| compound | symmetry | system | theory | result |
|---|---|---|---|---|
| In3SbS6 | P21/m, No. 11 | n-type carriers | HSE06+SOC | thermopower at 900 K for a doping level of 1e+18 cm⁻³ -678 μV/K; thermopower at 900 K for a doping level of 1e+19 cm⁻³ -479 μV/K; thermopower at 900 K for a doping level of 1e+20 cm⁻³ -284 μV/K; thermopower at 900 K for a doping level of 1e+21 cm⁻³ -116 μV/K |
| BaSr3O4 | Cmmm, No. 65 | temperature: 300 K | r2SCAN | frequency at 50% cumulative lattice thermal conductivity 51 1/cm; frequency at 90% cumulative lattice thermal conductivity 172 1/cm |
| HoPtAl | Pnma, No. 62 | - | r2SCAN | ρ(300 K) 31.0 μΩ·cm |
| Mg3TeSe2 | Cc, No. 9 | n-type carriers | r2SCAN+SOC | thermopower at 600 K for a doping level of 1e+18 cm⁻³ -391 μV/K; thermopower at 600 K for a doping level of 1e+19 cm⁻³ -205 μV/K; thermopower at 600 K for a doping level of 1e+20 cm⁻³ -106 μV/K |